Task: estimate the DFT-r2SCAN result for Ca2CoPdN (space group P4/mmm).
Answer: plasmonic quality factor −ε_1/ε_2 at 633 nm 0.09, fraction of incident sunlight absorbed by an opaque specimen 50 %, T_vis of a 10 nm film 34 %, hyperbolic bandwidth 0.00 eV and absorptive part ε_2 of the interband dielectric function averaged from 800 to 2500 nm 29

Q: What does r2SCAN+rVV10 give for Se6Ti2Zr (space group C2/m)?
A: The plasmonic quality factor −ε_1/ε_2 at 633 nm is 0.15, the fraction of incident sunlight absorbed by an opaque specimen is 60 %, the T_vis of a 10 nm film is 54 %, the hyperbolic bandwidth is 0.00 eV and the absorptive part ε_2 of the interband dielectric function averaged from 800 to 2500 nm is 9.5.

Q: What does DFT-r2SCAN give for Ba2Cu2Sn (space group C2/c)?
A: The plasmonic quality factor −ε_1/ε_2 at 633 nm is 0.18, the fraction of incident sunlight absorbed by an opaque specimen is 46 %, the T_vis of a 10 nm film is 33 %, the hyperbolic bandwidth is 0.00 eV and the absorptive part ε_2 of the interband dielectric function averaged from 800 to 2500 nm is 35.

Task: estimate the r2SCAN+rVV10 result for Se8Ti3Zr (space group R-3m).
Answer: plasmonic quality factor −ε_1/ε_2 at 633 nm 0.15, fraction of incident sunlight absorbed by an opaque specimen 60 %, T_vis of a 10 nm film 56 %, hyperbolic bandwidth 0.00 eV and absorptive part ε_2 of the interband dielectric function averaged from 800 to 2500 nm 11

Q: What does DFT-r2SCAN give for SrCo2Ga2 (space group I4/mmm)?
A: The plasmonic quality factor −ε_1/ε_2 at 633 nm is 0.09, the fraction of incident sunlight absorbed by an opaque specimen is 44 %, the T_vis of a 10 nm film is 27 %, the hyperbolic bandwidth is 0.00 eV and the absorptive part ε_2 of the interband dielectric function averaged from 800 to 2500 nm is 37.

Task: estimate the DFT-r2SCAN result for Ca3Co4Ga4 (space group I-43m).
Answer: plasmonic quality factor −ε_1/ε_2 at 633 nm 0.05, fraction of incident sunlight absorbed by an opaque specimen 45 %, T_vis of a 10 nm film 29 % and absorptive part ε_2 of the interband dielectric function averaged from 800 to 2500 nm 37

Task: estimate the DFT-r2SCAN result for Na4PdPtH4 (space group P4/mmm).
Answer: plasmonic quality factor −ε_1/ε_2 at 633 nm 0.56, fraction of incident sunlight absorbed by an opaque specimen 60 %, T_vis of a 10 nm film 61 %, hyperbolic bandwidth 0.14 eV and absorptive part ε_2 of the interband dielectric function averaged from 800 to 2500 nm 13

Task: estimate the DFT-r2SCAN result for CuF6Sb (space group P-31c).
Answer: plasmonic quality factor −ε_1/ε_2 at 633 nm 0.87, fraction of incident sunlight absorbed by an opaque specimen 73 %, T_vis of a 10 nm film 95 %, hyperbolic bandwidth 0.00 eV and absorptive part ε_2 of the interband dielectric function averaged from 800 to 2500 nm 5.6